Simulation summary

AM05 predicts that Sr in Fm-3m has a compressional wave velocity vp of 2.77 km/s, a transverse sound velocity of 1.59 km/s and a θ_Debye of 130 K. When it is measured, the longitudinal speed of sound is 2780 m/s (α (Cu type, fcc)), the transverse speed of sound is 1530 m/s (fcc, 298 K) and the Debye temperature is 147 K (0 K, calorimetric).

revPBE+D3 gives potassium zinc cyanide in Fd-3m, no. 227 a C33 of 22.7 GPa, a C44 of 2.8 GPa and a C66 of 2.8 GPa.

r2SCAN+rVV10 predicts that elpasolite cesium sodium iron chloride (remark: with HSE06's ε∞) has a highest vibrational frequency at Γ including longitudinal-transverse optical splitting of 304 cm-1.

optB88-vdW gives nickel thiophosphate in C2/m, no. 12 a V/N of 18.6 Å³ per atom.